{"formula": "ordered SnS1.5Te0.5", "sg": "P1, no. 1", "case": "neutral point defect V_Te (site 2 of 2), 24-atom simulation cell", "xc": "r²SCAN+rVV10", "density of electronic states g(E) within roughly 0.4 eV on either side of the Fermi level [states/eV per atom]": 0.140}
{"formula": "PtNi4Cu4", "sg": "I4/mmm, no. 139", "xc": "HSE06", "computed band gap [eV]": 0.00}
{"formula": "Zr4AlC2Sb", "sg": "P-6m2", "case": "neutral Zr vacancy (site 2 of 2), 32-atom cell", "xc": "r²SCAN", "average displacement of first-nearest-neighbor atoms away from the defect site [Å]": 0.122, "maximum host-atom displacement [Å]": 0.244}
{"formula": "La3CuSiSe7", "sg": "P6_3, no. 173", "xc": "AM05", "computed largest energy gap near the Fermi level [eV]": 1.481, "computed E_gap (HOMO-LUMO) [eV]": 1.481}